Computed values

K2CuAuBr6 (P21/c), gap: HSE06, wavelength: 1550, thickness: 500 by r2SCAN+rVV10 with independent particles and HSE06's gap -> spread of the absorption onset energy E_onset between polarisations 0.48 eV, photovoltaic efficiency limit for an absorber thickness of 500 nm 21.3 %, ion-clamped dielectric constant within the independent-particle approximation (IPA) 11.44
LiBO2 (P212121, No. 19), gap: HSE06, wavelength: 193, thickness: 500 by r2SCAN with independent particles and HSE06's gap -> spread of the absorption onset energy E_onset between polarisations 0.25 eV, α(193 nm) 0.00 per μm, ion-clamped dielectric constant within the independent-particle approximation (IPA) 2.68, Abbe number Vd 108.0
KP4N7 (Pnma, No. 62), gap: HSE06, wavelength: 589, thickness: 500 by r2SCAN with independent particles and HSE06's gap -> spread of the absorption onset energy E_onset between polarisations 0.32 eV, α(589 nm) 0.00 per μm, ion-clamped dielectric constant within the independent-particle approximation (IPA) 3.74, Abbe number Vd 47.5
TaI3Br (Cm, No. 8), gap: HSE06, wavelength: 589, thickness: 500 by r2SCAN+rVV10 with independent particles and HSE06's gap -> spread of the absorption onset energy E_onset between polarisations 0.41 eV, α(589 nm) 3.25 per μm, photovoltaic efficiency limit for an absorber thickness of 500 nm 24.4 %, ion-clamped dielectric constant within the independent-particle approximation (IPA) 6.77
beta-NaFeO2-type LiGaS2, gap: G0W0, wavelength: 589, thickness: 500 by r2SCAN+rVV10 with independent particles and G0W0's gap -> spread of the absorption onset energy E_onset between polarisations 0.18 eV, α(589 nm) 0.00 per μm, ion-clamped dielectric constant within the independent-particle approximation (IPA) 4.38, Abbe number Vd 27.4
GdOF (I4/m), gap: HSE06, wavelength: 589, thickness: 500 by r2SCAN with independent particles and HSE06's gap -> spread of the absorption onset energy E_onset between polarisations 0.03 eV, α(589 nm) 0.00 per μm, ion-clamped dielectric constant within the independent-particle approximation (IPA) 2.60, Abbe number Vd 47.5
Li2In2GeSe6 (Cc, No. 9), gap: G0W0, wavelength: 589, thickness: 500 by r2SCAN+rVV10 with independent particles and G0W0's gap -> spread of the absorption onset energy E_onset between polarisations 0.13 eV, α(589 nm) 0.00 per μm, photovoltaic efficiency limit for an absorber thickness of 500 nm 2.8 %, ion-clamped dielectric constant within the independent-particle approximation (IPA) 5.59
cesium lithium cobalt chloride (Cs2LiCoCl6) (P-3m1, No. 164), gap: HSE06, wavelength: 589, thickness: 500 by r2SCAN+rVV10 with independent particles and HSE06's gap -> spread of the absorption onset energy E_onset between polarisations 0.04 eV, α(589 nm) 0.00 per μm, ion-clamped dielectric constant within the independent-particle approximation (IPA) 3.23, Abbe number Vd 24.1
magnesium indium selenide (MgIn2Se4) (R-3m, No. 166), gap: G0W0, wavelength: 589, thickness: 500 by r2SCAN with independent particles and G0W0's gap -> spread of the absorption onset energy E_onset between polarisations 0.63 eV, α(589 nm) 1.14 per μm, photovoltaic efficiency limit for an absorber thickness of 500 nm 20.4 %, ion-clamped dielectric constant within the independent-particle approximation (IPA) 5.87
lithium manganese tin oxide (Li6Mn3Sn5O16) (Pc, No. 7), gap: HSE06, wavelength: 589, thickness: 500 by r2SCAN+U with independent particles and HSE06's gap -> spread of the absorption onset energy E_onset between polarisations 1.01 eV, α(589 nm) 0.15 per μm, photovoltaic efficiency limit for an absorber thickness of 500 nm 7.8 %, ion-clamped dielectric constant within the independent-particle approximation (IPA) 3.48
calcium indium arsenide (Ca3In2As4) (Pnnm, No. 58), gap: G0W0, wavelength: 589, thickness: 500 by r2SCAN with independent particles and G0W0's gap -> spread of the absorption onset energy E_onset between polarisations 0.22 eV, α(589 nm) 4.53 per μm, photovoltaic efficiency limit for an absorber thickness of 500 nm 28.3 %, ion-clamped dielectric constant within the independent-particle approximation (IPA) 9.77
potassium vanadium molybdenum oxide (KVMoO6) (Pnma, No. 62), gap: own, wavelength: 589, thickness: 500 by r2SCAN with independent particles and r2SCAN's gap -> spread of the absorption onset energy E_onset between polarisations 0.19 eV, α(589 nm) 0.00 per μm, ion-clamped dielectric constant within the independent-particle approximation (IPA) 4.68, Abbe number Vd 12.3
BaSrPI (R-3m, No. 166), gap: G0W0, wavelength: 450, thickness: 500 by r2SCAN with independent particles and G0W0's gap -> spread of the absorption onset energy E_onset between polarisations 0.11 eV, α(450 nm) 7.60 per μm, photovoltaic efficiency limit for an absorber thickness of 500 nm 12.5 %, ion-clamped dielectric constant within the independent-particle approximation (IPA) 4.98